DFT results

Q: What does strained cells' stresses (r²SCAN) give for Fe3Al2Si3 (P-1)?
A: The longitudinal elastic stiffness given to AMSET is 364 GPa.

Q: What does strained cells' stresses (r²SCAN) give for ZnGa2GeN4 (I-42m)?
A: The longitudinal elastic stiffness given to AMSET is 336 GPa.

Q: What does strained cells' stresses (r²SCAN) give for AlSb (F-43m)?
A: The longitudinal elastic stiffness given to AMSET is 99 GPa.

Task: estimate the strained cells' stresses (r²SCAN+rVV10) result for HgCd3Te4 (P-43m).
Answer: longitudinal elastic stiffness given to AMSET 61 GPa

Task: estimate the r2SCAN meta-GGA result for Ag2ZnIn2S5 (C2221) (temperature: 900, carriers: holes, doping: 19).
Answer: longitudinal elastic stiffness given to AMSET 88 GPa

Q: What does strained cells' stresses (r²SCAN) give for columbite-type magnesium niobate?
A: The longitudinal elastic stiffness given to AMSET is 251 GPa.

Task: estimate the strained cells' stresses (r²SCAN+rVV10) result for MgZn2Se3 (Cc).
Answer: longitudinal elastic stiffness given to AMSET 93 GPa

Task: estimate the strained cells' stresses (r²SCAN) result for ZrSnO4 (P2/c) (temperature: 900, bands: hse06, carriers: holes, doping: 19).
Answer: longitudinal elastic stiffness given to AMSET 289 GPa

Task: estimate the strained cells' stresses (r²SCAN+rVV10) result for Cd2ZnSe3 (Cmc21) (temperature: 900, bands: hse06, carriers: electrons, doping: 19).
Answer: longitudinal elastic stiffness given to AMSET 82 GPa

Q: What does strained cells' stresses (r²SCAN) give for Cu3NbTe2Se2 (Cmm2)?
A: The longitudinal elastic stiffness given to AMSET is 69 GPa.

Q: What does strained cells' stresses (r²SCAN) give for CuGaGeTe4 (I-4)?
A: The longitudinal elastic stiffness given to AMSET is 67 GPa.

Q: What does strained cells' stresses (r²SCAN) give for Ba2AgScO4 (P4/mmm)?
A: The longitudinal elastic stiffness given to AMSET is 139 GPa.

Q: What does strained cells' stresses (r²SCAN+rVV10) give for Y2ScN3 (P-3m1)?
A: The longitudinal elastic stiffness given to AMSET is 366 GPa.

Q: What does strained cells' stresses (r²SCAN+rVV10) give for Cu2GaAlS4 (I-4)?
A: The longitudinal elastic stiffness given to AMSET is 142 GPa.

Task: estimate the strained cells' stresses (r²SCAN+rVV10) result for AgInSnSe4 (I-4).
Answer: longitudinal elastic stiffness given to AMSET 53 GPa

Task: estimate the strained cells' stresses (r²SCAN) result for silver metagermanate (P212121).
Answer: longitudinal elastic stiffness given to AMSET 112 GPa